Computed values

r²SCAN on HSE06 geometries run on GaN (gallium nitride), defect pair of tin incorporated on the gallium sublattice and cadmium incorporated on the gallium sublattice (SnGa–CdGa), charge +1, spin 1/2, about Cs symmetry, nucleus: Ga with 4 N at 1.93 to 1.95 Å, 1.95 Å from the atom with the most spin, mean of 2 alike finished: ⁶⁹Ga quadrupole coupling constant = 11.8 MHz, site spin magnetisation (Voronoi-cell integration) = -0.005 electrons
PBEsol on HSE06 geometries run on monoclinic gallium(III) oxide, defect pair of magnesium incorporated on the gallium sublattice and germanium incorporated on the gallium sublattice (MgGa–GeGa), charge +1, spin 1/2, on the Ga site with 4 O at a mean 1.84 Å and the Ga site with 6 O at a mean 2.00 Å, about C1 symmetry, nucleus: Ga with 4 O at 1.82 to 1.90 Å, 1.9 Å from the atom with the most spin, the lower in isotropic coupling's size of 2 such finished: ⁶⁹Ga quadrupole coupling constant = 26.7 MHz, site spin magnetisation (Voronoi-cell integration) = -0.003 electrons